La₂Cu₂SO₃ (No. 166)
functional: MACE-MPA-0 (machine-learned potential)
formation enthalpy: -1.9 eV per atom

Rh4NiZnIn2 (P4/mmm)
functional: HSE
remark: doubtful: it includes the strain energy of another functional's geometry
formation enthalpy: -0.5 eV per atom

FeCo₇Ni₂ (No. 156)
functional: r²SCAN
formation enthalpy: 0.0 eV per atom

Sr2Bi3 (Pnna)
functional: r²SCAN
formation enthalpy: -0.8 eV per atom

La₂PdGe₂ (No. 12)
functional: HSE
remark: doubtful: it includes the strain energy of another functional's geometry
formation enthalpy: -1.1 eV per atom

Co₄Ga (No. 87)
functional: r²SCAN
remark: doubtful
formation enthalpy: -0.1 eV per atom

HfGaAl (No. 129)
functional: HSE
remark: doubtful: it includes the strain energy of another functional's geometry
formation enthalpy: -0.4 eV per atom

ScCuSSe (No. 12)
functional: PET-OMat-S (machine-learned potential)
formation enthalpy: -1.2 eV per atom

TaWMo (I4mm)
functional: r²SCAN
formation enthalpy: -0.2 eV per atom

AlGa₃P₂Sb₂ (No. 6)
functional: PET-OMAD-S (machine-learned potential)
formation enthalpy: -0.2 eV per atom

Mo₆C₅ (No. 12)
functional: PET-MAD-S 1.6 (machine-learned potential)
formation enthalpy: -0.1 eV per atom

Yb₃Ag₂HgGe₃ (No. 38)
functional: TPSS
remark: doubtful: it includes the strain energy of another functional's geometry
formation enthalpy: -0.6 eV per atom

GaAl₅As₄Sb₂ (No. 3)
functional: r²SCAN
formation enthalpy: -0.5 eV per atom

Ca₂Pd₃RhGe₂P₂ (No. 5)
functional: r²SCAN
formation enthalpy: -0.9 eV per atom

CrWB₈ (No. 47)
functional: RPA@r2SCAN
formation enthalpy: -0.2 eV per atom

cotunnite hafnium oxide (No. 62)
functional: r²SCAN
formation enthalpy: -3.8 eV per atom
experiment: HfO2 (phase not stated): formation enthalpy -271.1 kcal/mol (298 K)

ZrCuGa (Pnma)
functional: HSE
remark: doubtful: it includes the strain energy of another functional's geometry
formation enthalpy: -0.5 eV per atom

Mg3Sc4Hf (P4/mmm)
functional: PET-MAD-S 1.6 (machine-learned potential)
formation enthalpy: 0.0 eV per atom

CdInGaSiAs₄ (No. 82)
functional: PET-OMat-S (machine-learned potential)
formation enthalpy: -0.2 eV per atom

Cd2Sn2PSb3 (C2)
functional: r2SCAN+D3(BJ)
remark: doubtful: it includes the strain energy of another functional's geometry
formation enthalpy: -0.1 eV per atom

LaU₃As₄ (No. 221)
functional: r²SCAN
formation enthalpy: -1.3 eV per atom

Sc₂FeSi₂ (No. 12)
functional: MACE-MPA-0 (machine-learned potential)
formation enthalpy: -0.8 eV per atom

PtPd₃As (No. 12)
functional: GGA-PBEsol
formation enthalpy: -0.3 eV per atom

Cr4Al (I4/m)
functional: HSE
remark: doubtful: it includes the strain energy of another functional's geometry
formation enthalpy: 0.7 eV per atom